Simulation summary

monoclinic ZrO₂, Feᵢ diffusion, q = 0, unpaired electrons: 2; r2SCAN meta-GGA (remark: this method missed its lab check); hopping barrier within the (1 0 0) plane 2.19 eV
rhombohedral LaAlO₃, Nᵢ diffusion, q = -1; RPA+ on HSE06's orbitals (remark: this method missed its lab check); ΔEm for three-dimensional migration 1.24 eV
In4 Se3 (Pnnm), Seᵢ diffusion, path: the easiest; HSE06 on a learned potential's paths; Em 0.82 eV
Ge (Fd-3m), Ni migration by the interstitial mechanism, diamond-cubic, charge 0; HSE06 hybrid DFT; ΔEm for 3D migration 0.31 eV
wurtzite ZnO, Kᵢ diffusion, q = +1; RPA+ on r2SCAN's orbitals (remark: this method missed its lab check); hopping barrier within the (0 0 1) plane 0.41 eV
zinc blende GaP, Snᵢ diffusion, q = 0; r2SCAN meta-GGA; ΔEm for three-dimensional migration 1.08 eV
orthorhombic NiSi, Ni-vacancy-assisted migration of Ni-site Nb; r2SCAN meta-GGA; migration energy along [0 1 0] 1.97 eV; highest solute-jump saddle-point energy Esp 1.07 eV; activation barrier for 3D migration (upper bound) 2.59 eV
SiC, Zn migration by the interstitial mechanism, 4H, charge 0; HSE06 hybrid DFT (remark: this method missed its lab check); hopping barrier within the (0 0 1) plane 0.86 eV
N8 Ti7 V1 (Fm3̄m), N vacancy (v_N) diffusion, path: the easiest; r2SCAN on a learned potential's paths; Em 3.38 eV
EuTl3 (Pm-3m), Tl migration by the vacancy mechanism, path: the easiest; r2SCAN on a learned potential's paths; Em 0.35 eV
ordered CuIn₀.₅Ga₀.₅Te₂ (I4̄2m), Cu vacancy (V_Cu) diffusion, ion charge: 1, path: the easiest; r2SCAN+rVV10 on a learned potential's paths; Em 1.04 eV
polar orthorhombic HfO₂, Coᵢ diffusion, q = 0, unpaired electrons: 1; RPA+ on r2SCAN's orbitals (remark: this method missed its lab check); migration energy along the [0 0 1] direction 1.54 eV
α-quartz SiO₂, Auᵢ diffusion, q = +1; RPA+ on r2SCAN's orbitals (remark: this method missed its lab check); migration energy along the [0 0 1] direction 0.29 eV
bulk 2H-WS₂, Cuᵢ diffusion, q = +1; CCSD(T) embedded in RPA+ (remark: The program warned of gap_may_close; The program warned of embedding_orbital_count_uncertain and gap_may_close; this method missed its lab check); hopping barrier within the (0 0 1) plane 0.49 eV
zircon-type HfSiO₄, Cuᵢ diffusion, q = +1; r2SCAN meta-GGA; migration energy along [0 0 1] 0.04 eV; activation barrier for 3D migration (upper bound) 2.34 eV
InP (F-43m), Co migration by the interstitial mechanism, zinc-blende, charge +1, unpaired electrons: 2; r2SCAN meta-GGA (remark: The search reached its limit of time before it had tried every likely hop, so a lower path is likelier than usual); ΔEm for 3D migration 0.51 eV
bixbyite In₂O₃, Coᵢ diffusion, q = +2, unpaired electrons: 3; r2SCAN meta-GGA (remark: this method missed its lab check); ΔEm for three-dimensional migration 0.72 eV
corundum Al₂O₃, Sbᵢ diffusion, q = -1; r2SCAN meta-GGA (remark: In r2SCAN a form with the displaced host atom further from the guest, or the host further rearranged, lies up to 0.2 eV below the lowest compact form); ΔEm for 3D migration 1.07 eV
AlN (P63mc), Cl migration by the interstitial mechanism, wurtzite, charge -1; HSE06 hybrid DFT (remark: r2SCAN's barrier changed by +0.32 eV from the smaller supercell to the larger, so it may not be converged in the cell's size); barrier to migration along the (0 0 1) plane 1.12 eV
zinc blende ZnTe, Laᵢ diffusion, q = +3; r2SCAN meta-GGA (remark: The r2SCAN search in the smaller supercell gave a path whose top lies 0.3 eV above this path's highest saddle in that same cell); ΔEm for 3D migration 0.65 eV
Si3N4, As migration by the interstitial mechanism, β-phase, charge +1; CCSD(T) embedded in RPA+ (remark: In this method r2SCAN's two structures are level within 0.03 eV, so they probably aren't its own minimum and saddle, and its own barrier may be higher; this method missed its lab check); migration energy along the [0 0 1] direction 0.02 eV
fcc Pt, Pt-vacancy-assisted migration of Pt-site Mo; r2SCAN meta-GGA; ΔEm for 3D migration 2.65 eV; highest solute-jump saddle-point energy Esp 2.65 eV; activation energy for diffusion 3.14 eV; energy required to form a vacancy 0.58 eV; E_bind of the vacancy-impurity complex (attractive if > 0) 0.09 eV
Mg3 O8 V2 (Cmce), Mg vacancy (v_Mg) diffusion, ion charge: 2, path: the easiest; r2SCAN on a learned potential's paths; Em 1.16 eV
BN, F migration by the interstitial mechanism, hexagonal, charge -1; RPA+ on HSE06's orbitals (remark: this method missed its lab check); hopping barrier within the (0 0 1) plane 0.50 eV